{"formula": "B2 Mn2 Si1", "sg": "Cmmm, no. 65", "xc": "r2SCAN meta-GGA", "elastic shear modulus [GPa]": 128, "Young modulus [GPa]": 309}
{"formula": "F3 Na1 Pb1", "sg": "R3c, no. 161", "xc": "r2SCAN meta-GGA", "elastic shear modulus [GPa]": 14, "Young modulus [GPa]": 36}
{"formula": "rocksalt scandium monoselenide", "sg": "Fm-3m, no. 225", "xc": "r2SCAN meta-GGA", "elastic shear modulus [GPa]": 44.6, "Young modulus [GPa]": 115}
{"formula": "Ga1 La3 O6", "sg": "Cmc2_1, no. 36", "xc": "r2SCAN meta-GGA", "elastic shear modulus [GPa]": 47, "Young modulus [GPa]": 125}